{"compound": "otherwise H-covered Si(110)", "system": "band of the bend of SiH bonded to three Si (4 modes per cell) at the reacting site before the step Si2H5* → SiH* + SiH4(g) (at two bonded surface atoms (Si-Si2H5 and Si-H)), 1.3 nm² cell", "method": "rev-vdW-DF2", "remark": "not checked against measurements", "per-cell infrared absorption intensity for light polarized normal to the surface [km/mol]": 2.6}